PBEsol+D3(BJ) gives the Mg2HgZnS4(11-20) surface in No. 156 (thickness t = 8.0 Å) an ionization energy of 6.11 eV.

HSEsol gives the (100) surface of NaIO3 in Pnma (12.8 Å film) an ionization energy of 7.95 eV.